Calculated properties

KAgZrF₆ (No. 149) (at a pressure of 20 GPa) was studied in LDA, where its calculated Eg (direct) equals 2.063 eV.
enargite-type copper thiophosphate (-1.5% (010) biaxial strain) was studied in r2SCAN+D3(BJ), where its calculated Eg (direct) equals 1.603 eV.
NaHS (sodium hydrogen sulfide) (No. 87) (+1.2% (001) biaxial strain) was studied in HSE06, where its calculated Eg (direct) equals 3.898 eV.
In2Al3As5 (I-4m2) (at 1 GPa) was studied in HSE06, where its calculated Eg (direct) equals 1.785 eV.
Within r2SCAN0, ordered Cd₀.₄Hg₀.₆S₀.₂Te₀.₈ (No. 160) is found to have a calculated Eg (direct) of 0.967 eV.
TlScCdF₆ (No. 149) was studied in r2SCANh, where its calculated Eg (direct) equals 5.686 eV.
RbBa₂SbO (No. 123) was studied in HSE06, where its calculated Eg (direct) equals 0.705 eV.
ordered MgSe₀.₂₅Te₀.₇₅ (No. 121) (biaxially strained by +1.6% in the (001) plane, cell otherwise fixed) was studied in LDA, where its calculated Eg (direct) equals 2.087 eV.
MgCd₂Zn₃S₆ (No. 25) was studied in r²SCAN, where its calculated Eg (direct) equals 2.251 eV.
Within HSE06, pseudocubic Si3P4 (P-43m) (+1.5% biaxial strain in the (110) plane, other dimensions held) is found to have a calculated Eg (direct) of 1.126 eV.
RbYRuH6 (F-43m) (on the lattice of KYRuH6) was studied in HSE06, where its calculated Eg (direct) equals 3.635 eV.
Sr₂Bi₂O₇ (No. 74) ([001] axis strained by -2.4%, remaining dimensions unchanged) was studied in r2SCAN+D3(BJ)+SOC, where its calculated Eg (direct) equals 1.220 eV.
Cu₂ScAlSe₄ (No. 121) (+0.5% (001) biaxial strain) was studied in HSE06, where its calculated Eg (direct) equals 2.427 eV, its strain energy Es equals 0.255 meV per atom and its average in-plane stress (tensile positive) equals 0.347 GPa.
Within r2SCANh, C₆H₄ClNO₂ (No. 1) (at a pressure of 4 GPa) is found to have a calculated Eg (direct) of 4.053 eV.
Within HSE06, AlB₂N₃ (No. 44) (-1.5% uniaxial strain parallel to [010]) is found to have a calculated Eg (direct) of 4.906 eV.
LaFClI (No. 160) (biaxially strained by +1.5% in the (0001) plane, cell otherwise fixed) was studied in HSE06+D3, where its calculated Eg (direct) equals 4.360 eV, its strain energy Es equals 4.504 meV per atom and its average in-plane stress (tensile positive) equals 1.737 GPa.
Within r²SCAN, ordered LiMg₀.₅Zn₀.₅N (No. 160) is found to have a calculated Eg (direct) of 1.940 eV.
Mg3ZnSeTe3 (Cm) (+0.75% biaxial strain in the (100) plane) was studied in HSE06, where its calculated Eg (direct) equals 2.490 eV, its strain energy Es equals 0.827 meV per atom and its average in-plane stress (tensile positive) equals 0.572 GPa.
Within DD-PBE0, RbAlF₄ (rubidium tetrafluoroaluminate) (No. 123) is found to have a calculated Eg (direct) of 13.56 eV.
Within HSE06, Pb4SeTe3 (P4/mmm) (-3% biaxial strain in the (110) plane) is found to have a calculated Eg (direct) of 0.548 eV, a strain energy Es of 25.84 meV per atom and an average in-plane stress (tensile positive) of -4.507 GPa.
brownmillerite Sr₂In₂O₅ (+1.2% (100) biaxial strain) was studied in HSE06, where its calculated Eg (direct) equals 2.337 eV.
Within DD-PBE0, ordered Sc₀.₂₅Ga₀.₂₅Al₀.₅N (No. 111) (+1.5% (001) biaxial strain) is found to have a calculated Eg (direct) of 4.630 eV.
In₂Al₅P₃Sb₄ (No. 160) was studied in HSE06, where its calculated Eg (direct) equals 0.472 eV and its mh* (harmonic average over directions) equals 0.227 m_e.
Within HSE06, K₂NaLuF₆ (No. 87) (with the lattice vectors of Rb₂NaLuF₆) is found to have a calculated Eg (direct) of 8.402 eV.